Calculated properties

glassy InGaZnO4, O atom (of a hydroxyl; neighbours Zn at 2.00 Å (which has 4 O), Zn at 2.03 Å (4 O), Zn at 2.04 Å (4 O); H at 0.978 Å; 0.98 Å from the defect) at interstitial H (charge +1; as a hydroxyl; nearest metals Zn at 2.3 Å, Zn at 2.6 Å, Zn at 2.6 Å, Zn at 2.7 Å and Ga at 2.8 Å)
functional: r2SCAN with half a core hole
remark: such values missed their lab check; a learned potential made the glass
shift of the onset of the O K-edge absorption (relative to the same atom without the defect): 2.10 eV
shift of the centroid of the O K-edge absorption (relative to the same atom without the defect): 1.35 eV

elementary step IrH(PF3)4* → Ir(PF3)4* + H* at the Al/Ir-terminated (110) surface of IrAl
functional: harmonic transition-state theory on rev-vdW-DF2
remark: this method missed its lab check on barriers; no saddle, as the path falls straight to the products; further bonds break past the saddle
log10 of the forward rate constant in s⁻¹ (200 °C): 7.9
log10 of the forward rate constant in s⁻¹ (300 °C): 8.7
log10 of the forward rate constant in s⁻¹ (400 °C): 9.3
log10 of the backward rate constant in s⁻¹ (300 °C, per site at unit coverages): -1.3
log10 of the reaction probability per collision from the gas (300 °C): -4.4